First-principles data

| compound | symmetry | case | functional | remark | result |
|---|---|---|---|---|---|
| InSc2Al2N5 | C2/m, #12 | - | PET-OMat-S (machine-learned potential) | - | E_form -1.13 eV atom⁻¹ |
| ordered W0.5Mo0.5Si2 | C2/m, #12 | +3% uniaxial strain along [001] | DFT (LDA) | - | DOS near E_F (about ±0.2 eV) 0.101 states/eV per atom |
| AgNa4Cl5 | Immm, #71 | -1.5% uniaxial strain along [010] | DFT (PBE) | - | strain-induced change in total energy 0.858 meV per atom; uniaxial normal stress (compression negative) -0.688 GPa |
| Ga2AlN3 | Immm | -3% uniaxial strain along [100] | PET-MAD-S 1.6 (machine-learned potential) | - | strain-induced change in total energy 12.26 meV per atom; uniaxial normal stress (compression negative) -15.11 GPa |
| WTi | Pm-3m, #221 | -2.4% uniaxial strain along [111] | DFT (r2SCAN) | - | DOS near E_F (about ±0.2 eV) 1.594 states/eV per atom; avg. Fermi velocity v_F 4.612 10⁵ m/s; strain-induced change in total energy 4.563 meV per atom; uniaxial normal stress (compression negative) -3.210 GPa |
| ordered Mg0.75Zn0.25O | Cmmm, #65 | - | DFT (PBE) | - | aggregate shear-wave velocity V_S 4.785 km/s; θ_D from the mean sound velocity 739.7 K |
| ordered MgS0.5Te0.5 | R3m, #160 | - | MACE-MPA-0 (machine-learned potential) | - | incompressibility 46 GPa |
| BiAuSe2 | P3m1, #156 | - | DFT (PBE) | - | mean atomic volume 31.7 Å^3/atom |
| ordered In0.5Ga0.5S | - | 2D slab | DFT (PBE) | - | average nearest-neighbor distance 2.407 Å; z_max − z_min of the atomic positions 4.981 Å; lattice parameter a 3.757 Å; b-axis length 6.540 Å; average of the 3 shortest interatomic distances from the S site 2.460 Å |
| IrZrSi2 | Pmc21, #26 | - | DFT (PBEsol) | - | E_form -0.62 eV atom⁻¹ |
| HfZrN2 | P-6m2 | +2.4% biaxial strain in the (0001) plane, other dimensions held | DFT (PBEsol) | doubtful | avg. Fermi velocity v_F 4.635 10⁵ m/s |
| SnO | - | sheet | DFT (LDA) | without LO-TO splitting | highest Γ-point phonon frequency 538 cm-1 |